RPBE//rev-vdW-DF2 run on PF3 adsorbed on Ru(0001) precovered with 2.5 I per nm², 1.59 nm² cell (remark: the same calculation in rev-vdW-DF2 missed its lab check on clean surfaces; the layer rearranges into a lower form than its reference; the search may have missed a lower arrangement of the layer; the clean surface's cell may differ in width) finished: change in E_ads with respect to the pristine surface (positive = less strongly bound) = 0.01 eV
RPBE//rev-vdW-DF2 run on MoO₂Cl₂ adsorbed on the Mo(321) surface precovered with 10.8 × 10^14 O atoms/cm², supercell area of 1.11 nm² (remark: the same calculation in rev-vdW-DF2 missed its lab check on clean surfaces; the layer rearranges into a higher form than its reference, and a lower one may exist; an adsorbed state may be short-lived; it may split as it lands) finished: change in E_ads with respect to the pristine surface (positive = less strongly bound) = 3.81 eV